Simulation summary

| Compound | Symmetry | System | Functional | Remark | Result |
|---|---|---|---|---|---|
| ordered Hf0.5Zr0.5O2 | No. 7 | Ti substituting for Hf next to Al substituting for Hf (TiHf–AlHf), polar orthorhombic phase, Hf and Zr in alternate (001) planes, charge -2, spin 1/2, about C1 symmetry, nucleus: Zr with 7 O at 2.05 to 2.24 Å, 3.39 Å from the atom with the most spin | r2SCAN on HSE06 geometries | not checked against measurements | quadrupolar coupling constant of ⁹¹Zr 15.3 MHz |
| α-cristobalite SiO2(101) with 4.9 single silanols per nm² | - | band of the O-H stretch of hydrogen-bonded OH bonded to Hf and Si (one mode per cell) at the reacting site before the step O-HfCl3* + iPrOH → O-HfCl2(OiPr)* + HCl (earlier: HfCl4 binds at O-H and loses Cl as HCl), 1.6 nm² cell | r2SCAN+rVV10 | - | ⟨d⟩ of the stretching bonds 0.978 Å; Cartesian force constant of the bonded pair projected onto the bond axis 42.9 eV/Å²; H-bond length d(H···O) 2.15 Å |
| La-P co-doped m-Hf0.5Zr0.5O2 (P21/c), 9.38 cat% La and 9.38 cat% P | - | stress-free, one quasi-random Hf13Zr13La3P3O64 cell | DFT (LDA) | - | average clamped static dielectric constant 20.7; smallest principal component of the clamped static dielectric tensor 17.8; second-largest principal static permittivity at constant strain 19.4; ε_max^S (static, largest principal value) 24.9 |
| H/Si(100)-(2×1) with one H at each end of every dimer | - | reaction Si-H* + InMe2(dmp) → Si-InMe(dmp)* + CH4 (ligand exchange on a hydrogen-ended surface; dmp = 3-dimethylaminopropyl), 1.18 nm² cell | HSE06-D3(BJ)//r2SCAN+rVV10 | not checked against measurements; includes a rearrangement after desorption | volatile by-product desorption energy -0.11 eV |
| hydroxylated h-La2O3(0001) with 10.0 OH nm⁻² | - | Cl atom (in Cl3Ti; bonded to Ti, and to La of the surface; accepting 2 H bonds from O; one of 2 alike) of the adsorbed product of the step O-H* + TiCl4 → O-TiCl3* + HCl, coverage 0.83 per nm² | r2SCAN ΔSCF on r2SCAN+rVV10 geometries | not checked against measurements; one of several forms of this termination; the surface is metastable, as it has a lower form; the product may have lower forms; a little less sure, as it converged slowly | Cl 2p3/2 core-electron binding energy shift (ΔCEBE) relative to Cl bound to Ti in an isolated TiCl4 molecule -4.00 eV; final-state effect on the Cl 2p3/2 core-electron binding energy shift from Cl bonded to Ti in gaseous TiCl4 -1.00 eV |
| gas-phase ligand exchange MoHCp(CO)3 + SiH2Cl2 → MoCpCl(CO)3 + SiH3Cl | - | - | PBE0-D3(BJ)//ωB97X-D3(BJ) | not checked against measurements | ΔH_r(T = 298 K) 64.1 kJ mol⁻¹ |
| a-GaZnO (Ga:Zn = 1:1) | - | hydroxyl's H at an O vacancy holding two H (charge +2) | DFT (r2SCAN) | such values missed their lab check, which had only other elements; a learned potential made the glass; some sites include a lasting rearrangement of the glass | mean abs(C_Q) for ²H over 8 sites 0.269 MHz; unsigned quadrupolar coupling C_Q of the ²H nucleus, lowest value among 8 sites 0.242 MHz; highest absolute value of C_Q(²H) across 8 sites 0.300 MHz; ²H C_Q magnitude std. dev. (1σ, 8 sites) 0.018 MHz; site-averaged ²H quadrupolar coupling magnitude abs(C_Q) over 3 sites with the host O bonded to 2 Ga 0.273 MHz; site-averaged ²H quadrupolar coupling magnitude abs(C_Q) over 3 sites with the host O bonded to 3 Zn 0.254 MHz |
| reaction Rh(hfac)(CO)2* + O* → Rh(CF3C(O)CC(CF3)O)(CO)2* + OH* on Rh(100) | - | hfac: hexafluoroacetylacetonate | rev-vdW-DF2 | this method missed its lab check; the barrier may be too low, as DFT didn't follow the whole path | activation barrier with respect to the separately adsorbed reactants 1.18 eV |
| fluorinated α-Al2O3(0001), with 15.3 F per nm² | - | ligand transfer F* + TiCl4 → Cl* + TiFCl3, which hands Cl to a top Al atom (originally bonded to 3 O and 3 F; already with 1 Cl in place of as many F), 1.37 nm² cell | r2SCAN+rVV10 | - | ΔE_ZPE for the barrier measured from the adsorbed state -0.03 eV; ΔZPE‡ (separated reactants → TS) -0.02 eV; zero-point vibrational energy correction to the adsorption energy before reaction 0.01 eV |
| amorphous mixed oxide of indium, gallium and zinc in the atomic proportions 1:2:1 | - | O atom (bonded to 1 In, 1 Ga and 1 Zn; 3.29 Å from the defect) at an O vacancy holding one H (charge -1; as H on metal; the missing O was bonded to 1 In, 1 Ga and 1 Zn; nearest metals Ga at 1.6 Å, Zn at 1.7 Å, In at 2.5 Å, Zn at 3.2 Å and Ga at 3.2 Å) | HSE06 on r2SCAN geometries | such values missed their lab check; a learned potential made the glass; metals trap two of the electrons, and in HSE06 such forms are almost never as stable as charge +1 | C_Q(¹⁷O) 5.67 MHz |
| Ru(10-10) + 1.1 N/nm² (adsorbed on the bare surface) | - | removal of one surface atom as Ru(g), 0.92 nm² cell | RPBE//r2SCAN+rVV10 | not checked against measurements; an upper bound; its electronic state is in doubt; r2SCAN+rVV10's magnetism here may be an artefact | lowest removal energy found among the sites, with any ligands supplied by the surface 7.14 eV |
| am-In2O3 | - | O atom (bonded to 4 In; 3.73 Å from the defect) at an O vacancy holding one H (charge -1; as H on metal; the missing O was bonded to 3 In; nearest metals In at 1.7 Å, In at 1.9 Å, In at 2.2 Å, In at 3.3 Å and In at 3.7 Å) | LAK on r2SCAN geometries | such values missed their lab check; a learned potential made the glass; the structure isn't a minimum in HSE06; it may ionize in a larger cell; metals trap two of the electrons, and in HSE06 such forms are almost never as stable as charge +1 | C_Q(¹⁷O) -1.14 MHz |